* aqueous [Ce(HO2)2(H2O)5]⁺, distorted tricapped trigonal prismatic, doublet, ligand bound by 2 O and 2 OH, protonated at coordinated O ×2; ligand, in any protonation state: peroxide: B3LYP-D4/C-PCM with no outer waters minimum Ce–O_ligand bond length 2.339 Å, longest bond length from Ce to the ligand's O 2.349 Å, shortest bond length from Ce to the ligand's OH 2.605 Å, longest bond length from Ce to the ligand's OH 2.610 Å, distance from Ce to the nearest coordinated water oxygen 2.613 Å, largest Ce–Ow bond distance 2.699 Å